DFT results

ZnGaInO$_{4}$ (P2/m), oxygen–zinc divacancy ($\mathrm{V_{O}}$–$\mathrm{V_{Zn}}$), ordered cation arrangement, most stable geometry at each charge q | HSE (remark: the supercell may bias an open shell's anisotropy; not checked against measurements) | lowest principal value of the elastic dipole (positive if it expands the crystal) (charge +1, Fermi level at the valence band top): -1.6 eV | middle principal value of the elastic dipole (positive if it expands the crystal) (charge +1, Fermi level at the valence band top): 1.9 eV | highest principal value of the elastic dipole (positive if it expands the crystal) (charge +1, Fermi level at the valence band top): 7.7 eV
quartz (SiO$_{2}$) (P3$_{2}$21), substitutional B impurity at the Si site ($\mathrm{B_{Si}}$), minimum-energy configuration at every charge state | DD-r²SCAN (remark: the supercell may bias an open shell's anisotropy; not checked against measurements) | lowest principal value of the elastic dipole (positive if it expands the crystal) (charge 0): -3.8 eV | middle principal value of the elastic dipole (positive if it expands the crystal) (charge 0): -2.8 eV | highest principal value of the elastic dipole (positive if it expands the crystal) (charge 0): 2.4 eV
bixbyite In$_{2}$O$_{3}$, native O interstitial complexed with a native O interstitial ($\mathrm{O_{i}}$–$\mathrm{O_{i}}$), minimum-energy configuration at every charge state | HSE (remark: the supercell may bias an open shell's anisotropy; not checked against measurements) | lowest principal value of the elastic dipole (positive if it expands the crystal) (charge +1, Fermi level at the valence band top): 13.6 eV | middle principal value of the elastic dipole (positive if it expands the crystal) (charge +1, Fermi level at the valence band top): 19.4 eV | highest principal value of the elastic dipole (positive if it expands the crystal) (charge +1, Fermi level at the valence band top): 25.2 eV
4H-SiC, substitutional P impurity at the Si site complexed with a C vacancy ($\mathrm{P_{Si}}$–$\mathrm{V_{C}}$), minimum-energy configuration at every charge state | HSE (remark: not checked against measurements) | lowest principal value of the elastic dipole (positive if it expands the crystal) (charge +1, Fermi level at the valence band top): -11.1 eV | middle principal value of the elastic dipole (positive if it expands the crystal) (charge +1, Fermi level at the valence band top): -11.1 eV | highest principal value of the elastic dipole (positive if it expands the crystal) (charge +1, Fermi level at the valence band top): 11.9 eV
monoclinic Ga$_{2}$O$_{3}$, substitutional C impurity at the O site complexed with Li in an interstitial position ($\mathrm{C_{O}}$–$\mathrm{Li_{i}}$), minimum-energy configuration at every charge state | DD-r²SCAN (remark: not checked against measurements) | lowest principal value of the elastic dipole (positive if it expands the crystal) (charge +1, Fermi level at the valence band top): -2.8 eV | middle principal value of the elastic dipole (positive if it expands the crystal) (charge +1, Fermi level at the valence band top): 14.8 eV | highest principal value of the elastic dipole (positive if it expands the crystal) (charge +1, Fermi level at the valence band top): 21.5 eV
theta-Al2O3 (C2/m), F on O's site next to N on O's site, in its lowest form at each charge | DD-r²SCAN (remark: not checked against measurements) | lowest principal value of the elastic dipole (positive if it expands the crystal) (charge -2, Fermi level at the valence band top): 9.1 eV | middle principal value of the elastic dipole (positive if it expands the crystal) (charge -2, Fermi level at the valence band top): 13.6 eV | highest principal value of the elastic dipole (positive if it expands the crystal) (charge -2, Fermi level at the valence band top): 15.6 eV
beta-Si$_{3}$N$_{4}$, substitutional P impurity at the Si site ($\mathrm{P_{Si}}$), minimum-energy configuration at every charge state | r²SCAN (remark: not checked against measurements) | lowest principal value of the elastic dipole (positive if it expands the crystal) (charge -1, Fermi level at the valence band top): -5.0 eV | middle principal value of the elastic dipole (positive if it expands the crystal) (charge -1, Fermi level at the valence band top): 3.7 eV | highest principal value of the elastic dipole (positive if it expands the crystal) (charge -1, Fermi level at the valence band top): 10.9 eV
θ-TaN (P-6m2), substitutional Fe impurity at the Ta site ($\mathrm{Fe_{Ta}}$) | RPBE (remark: not checked against measurements) | lowest principal value of the elastic dipole (positive if it expands the crystal): -11.0 eV | middle principal value of the elastic dipole (positive if it expands the crystal): -3.2 eV | highest principal value of the elastic dipole (positive if it expands the crystal): -3.2 eV
c-BN, substitutional Ga impurity at the B site complexed with a B vacancy ($\mathrm{Ga_{B}}$–$\mathrm{V_{B}}$), minimum-energy geometry along the jump path | r²SCAN (remark: not checked against measurements) | lowest principal value of the elastic dipole (positive if it expands the crystal) (charge -3, Fermi level at the valence band top): 23.9 eV | middle principal value of the elastic dipole (positive if it expands the crystal) (charge -3, Fermi level at the valence band top): 34.7 eV | highest principal value of the elastic dipole (positive if it expands the crystal) (charge -3, Fermi level at the valence band top): 38.8 eV
diamond cubic Si (Fd-3m), C on Si's site next to interstitial N, in its lowest form at each charge | DD-r²SCAN | lowest principal value of the elastic dipole (positive if it expands the crystal) (charge +1, Fermi level at the valence band top): -23.1 eV | middle principal value of the elastic dipole (positive if it expands the crystal) (charge +1, Fermi level at the valence band top): -10.4 eV | highest principal value of the elastic dipole (positive if it expands the crystal) (charge +1, Fermi level at the valence band top): -0.1 eV
monoclinic HfO2 (P21/c), interstitial Mn, in the lowest form on its migration path | HSE (remark: the supercell may bias an open shell's anisotropy; not checked against measurements) | lowest principal value of the elastic dipole (positive if it expands the crystal) (charge +2, Fermi level at the valence band top): 4.0 eV | middle principal value of the elastic dipole (positive if it expands the crystal) (charge +2, Fermi level at the valence band top): 10.4 eV | highest principal value of the elastic dipole (positive if it expands the crystal) (charge +2, Fermi level at the valence band top): 15.1 eV
wurtzite AlN (P63mc), Y on Al's site, in its lowest form at each charge | DD-r²SCAN (remark: not checked against measurements) | lowest principal value of the elastic dipole (positive if it expands the crystal) (charge 0): 13.9 eV | middle principal value of the elastic dipole (positive if it expands the crystal) (charge 0): 19.4 eV | highest principal value of the elastic dipole (positive if it expands the crystal) (charge 0): 19.4 eV
Ge, Ni in an interstitial position ($\mathrm{Ni_{i}}$), minimum-energy configuration at every charge state | HSE | lowest principal value of the elastic dipole (positive if it expands the crystal) (charge 0): 2.3 eV | middle principal value of the elastic dipole (positive if it expands the crystal) (charge 0): 2.3 eV | highest principal value of the elastic dipole (positive if it expands the crystal) (charge 0): 4.7 eV
GaN, substitutional Sr impurity at the Ga site ($\mathrm{Sr_{Ga}}$), minimum-energy configuration at every charge state | r²SCAN (remark: not checked against measurements) | lowest principal value of the elastic dipole (positive if it expands the crystal) (charge 0): 16.1 eV | middle principal value of the elastic dipole (positive if it expands the crystal) (charge 0): 19.1 eV | highest principal value of the elastic dipole (positive if it expands the crystal) (charge 0): 21.3 eV
zircon-type HfSiO$_{4}$, substitutional Zn impurity at the Hf site ($\mathrm{Zn_{Hf}}$), minimum-energy configuration at every charge state | r²SCAN (remark: not checked against measurements) | lowest principal value of the elastic dipole (positive if it expands the crystal) (charge -2, Fermi level at the valence band top): 1.6 eV | middle principal value of the elastic dipole (positive if it expands the crystal) (charge -2, Fermi level at the valence band top): 1.6 eV | highest principal value of the elastic dipole (positive if it expands the crystal) (charge -2, Fermi level at the valence band top): 9.3 eV
cubic Y2O3 (Ia-3), interstitial C, in the lowest form on its migration path | r²SCAN (remark: a rival form or path lies close; not checked against measurements) | lowest principal value of the elastic dipole (positive if it expands the crystal) (charge +4, Fermi level at the valence band top): 12.6 eV | middle principal value of the elastic dipole (positive if it expands the crystal) (charge +4, Fermi level at the valence band top): 17.1 eV | highest principal value of the elastic dipole (positive if it expands the crystal) (charge +4, Fermi level at the valence band top): 19.6 eV